Sn₂Ge₃SeTe₄ (11-20) surface (space group R3m, No. 160), 6.5 Å slab; HSE06 (remark: doubtful: the cell's symmetry or starting geometry may have kept it from a lower structure); surface energy 0.33 J/m2
Rb2CdZn2O4 (space group C2/m), (110) surface, 9.8 Å film; GAM (remark: doubtful: it includes the strain energy of another functional's geometry); surface energy 0.37 J/m2
CoNiCu₆ (11-20) surface (space group P3m1, No. 156), 3.7 Å slab; PBEsol; surface energy 2.12 J/m2
Mg2Cd3S3Te2 (space group R3m), (11-20) surface, 8.5 Å film; HSE06; surface energy 0.28 J/m2
RuPtNi₂ (110) surface (space group P4/mmm, No. 123), 11.2 Å slab; WC (remark: doubtful: it includes the strain energy of another functional's geometry); surface energy 2.89 J/m2
Ba2CuGe2O7 (space group P-421m), (100) surface, 4.2 Å film; r2SCAN; surface energy 0.84 J/m2
ScCuIn (10-10) surface (space group P-62m, No. 189), 12.7 Å slab; vdW-DF2 (remark: doubtful: it includes the strain energy of another functional's geometry); surface energy 1.00 J/m2
B2 TiRu (110) surface (space group Pm-3m, No. 221), 12.9 Å slab; r2SCAN; surface energy 2.79 J/m2
CdHgZn₃Te₅ (010) surface (space group Cm, No. 8), 8.8 Å slab; r2SCAN+D3(BJ)+SOC (remark: doubtful: it includes the strain energy of another functional's geometry); surface energy 0.37 J/m2
Ti₂TaCo₃ (101) surface (space group P4/mmm, No. 123), 5.5 Å slab; r2SCAN+rVV10; surface energy 2.93 J/m2
Hf4AuC2P (space group P-6m2), (11-20) surface, 6.6 Å film; PBEsol; surface energy 2.34 J/m2
Sc₃RhGaAl₂Sn₂ (010) surface (space group Amm2, No. 38), 12.0 Å slab; r2SCAN; surface energy 1.08 J/m2
PdAuSn (110) surface (space group I4mm, No. 107), 15.0 Å slab; r2SCAN; surface energy 0.51 J/m2
BaMgS2 (space group Pnma), (100) surface, 7.1 Å film; r2SCAN; surface energy 0.62 J/m2
In₃GaPSb₃ (010) surface (space group Cm, No. 8), 4.4 Å slab; PBEsol; surface energy 0.41 J/m2
Ga2Al3AsSb4 (space group Cm), (010) surface, 8.6 Å film; r2SCAN; surface energy 0.62 J/m2